Simulation summary

Compound  System  Method  Remark  Result
the first transition state in the aqueous oxidation of the Ge-Si bond of GeH(SiH3)(OH)-SiH3 (a cluster model of SiGe) by H2O2  3 further explicit waters, etchant at 1 mol/L, multistep oxidation; at this point: Si-O forms and 2 H transfers  ωB97M-V/SMD//B3LYP-D4  -  Ge-Si Wiberg bond order (bond to the leaving group) 0.93; intrinsic atomic orbital charge on the central Ge 0.42 e; intrinsic atomic orbital charge on the leaving Si 0.51 e
gas-phase reaction Al(OiPr)3 → AlH(OiPr)2 + Me2CO  -  ωB97M-V//PBE0-D3(BJ)  not checked against measurements; the saddle lies below the separated products  activation enthalpy at 298 K (one step) 143.6 kJ/mol; Gibbs energy of activation at 298 K and 1 bar (one step) 138 kJ/mol; Gibbs energy of activation at 500 K and 1 bar (one step) 133 kJ/mol; Gibbs energy of activation at 700 K and 1 bar (one step) 128 kJ/mol
reduced-density amorphous InGaZnO₄ (ρ = 5.53 g cm⁻³)  Zn atom (bonded to 4 O at 1.95 to 2.02 Å), defect-free, quenched sample 7  r²SCAN with semicore states  such values missed their lab check; a learned potential made the glass  quadrupole coupling C_Q of ⁶⁷Zn 28.9 MHz
CsCl-type RhAl(110) roughened by a half-monolayer strip of its own atoms between two straight steps  steps about 12.6 Å apart, 75 Å² surface cell  LAK + Boltzmann transport  the same calculation in r2SCAN missed its lab check on pure metals  diffuseness 1 - p of electron scattering (share of drift momentum lost, 0 if specular) 0.330; added resistivity times thickness per surface of a thick film (averaged over current directions) 9.65 μΩ cm nm; added resistivity times thickness per surface of a thick film (current along [001], parallel to the steps) 10.21 μΩ cm nm; added resistivity times thickness per surface of a thick film (current along [1-10], across the steps) 9.05 μΩ cm nm
Sn(NMe2)4 adsorbed on bare InP(110)  coverage 0.68 per nm², intact  r²SCAN+rVV10  this method missed its lab check; partly dissociated, with a bond stretched by over 18%; at best metastable, as a reacted form is lower in r2SCAN+rVV10  adsorption energy (negative if bound) -2.30 eV
RuO₃/Ru(0001)  -  detailed balance with unit sticking on r²SCAN+rVV10//rev-vdW-DF2  the same calculation in rev-vdW-DF2 missed its lab check on binding energies  log10 of the desorption rate constant in s⁻¹ (200 °C) -40.5; log10 of the desorption rate constant in s⁻¹ (300 °C) -30.3; log10 of the desorption rate constant in s⁻¹ (400 °C) -23.1
hafnon (HfSiO₄)  fluorine-on-oxygen substitution paired with hydrogen at an interstitial site, charge 0, C1 symmetry, atom: the defect's H, with 1 Si as neighbours  r2SCAN  -  single-atom (Einstein) wavenumber (stiffest axis, with all other atoms held) 2320 cm-1; single-atom (Einstein) wavenumber (middle axis, with all other atoms held) 1364 cm-1; single-atom (Einstein) wavenumber (softest axis, with all other atoms held) 739 cm-1
gas-phase electron-impact dissociative ionization ScBr₂(NH₂) + e⁻ → Br⁺ + ScBr(NH₂) + 2e⁻  -  PBE0-D3(BJ)//ωB97X-D3(BJ)  not checked against measurements  thermochemical threshold energy at 0 K 16.42 eV
amorphous SiO₂ with 4.1 OH/nm²  reaction O-H* + HfCp(NMe2)3 → O-Hf(C5H5)(NMe2)2* + HNMe2 (HfCp(NMe2)3 = (cyclopentadienyl)tris(dimethylamido)hafnium) at a full inhibitor layer of bis(dimethylamino)dimethylsilane (bound by SiMe2(NMe2)2 + H* → SiC4H12N* + C2H7N; 2.1 per nm²), 1.45 nm² cell  r²SCAN+rVV10  an unconfirmed saddle; one patch of a glass that a learned potential made; the slab has a lower form  Bader charge of the reacting O atom at the transition state -1.58 e; Bader charge of the reacting H atom at the transition state 0.46 e; Bader charge of the reacting Hf atom at the transition state 2.37 e; Bader charge of the reacting N atom at the transition state -1.19 e
amorphous Si3N4 with 4.3 NH2 and 4.3 NH per nm²  HfCl4 adsorbed on a full inhibitor layer of dichlorodimethylsilane (bound by SiMe2Cl2 + H* → SiC2H6Cl* + HCl; 2.6 per nm²), 1.16 nm² cell  transition-state theory on optB88-vdW//r²SCAN+rVV10  not checked against measurements; one patch of a glass that a learned potential made; the slab has a lower form; with estimated vibrations  Arrhenius activation energy of molecular desorption (250 °C) 0.74 eV; log10 of the rate constant of molecular desorption in s⁻¹ (150 °C) 10.7; log10 of the rate constant of molecular desorption in s⁻¹ (250 °C) 12.4
reaction H₂O₂* + Cl* → OOH* + HCl* on the Ni(111) surface  -  rev-vdW-DF2  this method missed its lab check; only an estimate, as no saddle converged; a reactant or product has no intact minimum  activation barrier from the separately adsorbed reactants 0.98 eV
twofold-coordinated N with a dangling bond (bonded to two Si) near the Si₄O₅N₂/Si(001) interface  4.6 Å into the amorphous Si4O5N2 from interface 2, total charge 0, reaction: N-H + H′2 → N-H′ + HH′  HISS  one path at one site in one model; the reactants have a lower arrangement; not checked against measurements  forward barrier 3.39 eV; reaction energy (final less initial state) 0.00 eV
second intermediate (INT2) in Si-N bond cleavage by HF₂⁻(aq) in silicon nitride represented by the cluster Si(NH₂)₂F-NHSiH₃  4 further explicit waters, etchant at 1 mol/L, associative path; at this point: adduct  B3LYP-D4/C-PCM  -  Si-N distance (bond to the leaving group) 1.720 Å
an SnS-type monolayer of SnSe  at +4% biaxial strain, relaxed from a polar start  LDA  not checked against measurements  2D stress along the armchair axis (positive if tensile) 1.79 N/m; 2D stress along the zigzag axis (positive if tensile) 2.49 N/m
the gas-phase dissociative ionization e⁻ + Cu(NEtMe) → Cu + NEtMe⁺ (rearranged) + 2 e⁻  -  ωB97M-V//ωB97X-D3(BJ)  not checked against measurements  thermochemical threshold energy at 0 K 7.09 eV
tetragonal (P42/nmc) phase of ZrO₂ with cation-site Ga on 12.5% of cation sites and anion-site F on 6.25% of anion sites  stress-free, one quasi-random Zr28Ga4O60F4 cell  r2SCAN  the same calculation in r2SCAN+rVV10 missed its lab check; the tetragonal cell is distorted, and is tetragonal only on average  mean static permittivity (at fixed strain) 33.3; lowest principal static permittivity (at fixed strain) 18.3; middle principal static permittivity (at fixed strain) 40.3; highest principal static permittivity (at fixed strain) 41.4